Calculations on Mg on Ga's site in wurtzite GaN (P63mc) (charge 0, spin 1/2, about C1 symmetry, nucleus: Ga with 4 N at 1.90 to 1.96 Å, 1.9 Å from the atom with the most spin, mean of 2 alike) with PBEsol on HSE06 geometries (remark: may not be the lowest state of this charge; the cell is far too small for this state; not a gapped ground state in this method) yield a ⁶⁹Ga quadrupole coupling constant of -11.1 MHz and a Voronoi atomic spin population ρ of 0.000 electrons.